First-principles data

| formula | symmetry | case | method | total energy per atom referenced to zero strain [meV/atom] | stress along the uniaxial loading direction (positive for tension) [GPa] |
|---|---|---|---|---|---|
| Al$_2$YLaO$_6$ | I$\bar{4}$2m, #121 | [001] axis strained uniaxially by -4.5% | MACE-MPA-0 (machine-learned potential) | 20.72 | -14.19 |
| Si$_{11}$GeN$_{16}$ | P1, #1 | [001] axis strained uniaxially by -2% | PBEsol | 4.441 | -6.501 |